Computed values

Calculations on the reaction O-[C3H9Si]* + ZrCp(NMe2)3 → O-Zr(C5H5)(NMe2)2* + [C3H9Si]NMe2 (ZrCp(NMe2)3 = (cyclopentadienyl)tris(dimethylamido)zirconium) at a full inhibitor layer of (dimethylamino)trimethylsilane (bound by SiMe3(NMe2) + H* → SiC3H9* + C2H7N; 2.5 per nm²), less one molecule per cell, on a-HfO2 (6.7 OH/nm²) (1.19 nm² cell, gas at 10 Pa) with transition-state theory on rev-vdW-DF2//r²SCAN+rVV10 (remark: not checked against measurements; from a constrained structure, not a true saddle; one patch of a glass that a learned potential made; with estimated vibrations) yield a log10 of the rate constant of the reaction from the adsorbed state in s⁻¹ (250 °C) of -8.7.